First-principles data

Compound  Space group  Case  Method  Remark  Result
monoclinic TaNb2N3  No. 8  (001) in-plane biaxial strain of -2.4%  DFT (r2SCAN)  -  unit cell dimension a 7.515 Å; lattice constant b 2.878 Å; lattice parameter c 5.941 Å; mass per unit volume 10.79 g cm⁻³; mean NN distance 2.176 Å; minimum distance from Nb to its nearest neighbors 2.173 Å
rhombohedral Hf4ZrN5  No. 166  under 3 GPa  LAK  -  density of states within about 0.2 eV of the Fermi energy 0.289 states/eV per atom
orthorhombic VNbO4  No. 65  (010) in-plane biaxial strain of +3%  CHGNet 0.3.0 (machine-learned potential)  -  strain energy 23.33 meV per atom; avg. in-plane stress (+ = tension) 10.56 GPa
Al2TaNbO8  Cm  -  WC  -  CBM effective mass 1.43 mₑ
monoclinic Mg2CdZnS4  No. 6  -  DFT (PBEsol)  -  unit cell dimension a 6.873 Å; lattice constant b 3.969 Å; lattice parameter c 6.913 Å; mass per unit volume 3.316 g cm⁻³; mean NN distance 2.392 Å; lattice parameter β (conventional cell) 109.7 °
hcp Ag  P63/mmc  -1.2% biaxial strain in the (0001) plane  DFT (PBE)  -  density of states within about 0.2 eV of the Fermi energy 0.289 states/eV per atom; average band velocity magnitude at EF 13.33 10⁵ m/s; avg. in-plane stress (+ = tension) -2.090 GPa
rhombohedral TiHfCN  No. 160  [11-20] axis strained uniaxially by +0.5%  DFT (PBE)  -  atomic volume 11.1 A^3/atom
NaLaPb2O6  I-42m  -  HSE06@PBE  -  calculated electronic band gap 0.57 eV
trigonal Cd5HgS5Se  No. 156  under 0.5 GPa  r2SCAN+rVV10  -  orientationally averaged effective hole mass (harmonic average) 0.340 mₑ
trigonal W3MoFe8  No. 156  (10-10) in-plane biaxial strain of +1%  DFT (PBE)  doubtful  lattice parameter c 7.857 Å; mass per unit volume 12.23 g cm⁻³; mean NN distance 2.444 Å; minimum distance from Fe to its nearest neighbors 2.272 Å; d_max from Fe to its first coordination shell 2.409 Å; strain along the (10-10) plane normal -0.653 %
orthorhombic TiWSi4  No. 38  -  DFT (PBE)  -  formation energy from the elements -0.22 eV atom⁻¹
cubic TiNiSb  No. 216  -  rSCAN  -  formation energy from the elements -0.56 eV atom⁻¹
monoclinic Hg2ZnTe3  No. 5  +1% uniaxial deformation along [100], cell otherwise fixed  DFT (PBE)  -  CBM effective mass 0.23 mₑ
trigonal Cs2HfVBr6  No. 164  -  PET-OMat-S (machine-learned potential)  -  lowest zone-center optical phonon frequency (negative if imaginary) -112.2 1/cm
Ti2GeSi3  C222  -  MACE-MPA-0 (machine-learned potential)  -  atomic volume 14.5 A^3/atom
rhombohedral In4Al4P4Sb3As  No. 160  (0001) in-plane biaxial strain of +1%  HSE06@PBE  -  calculated smallest direct gap 0.727 eV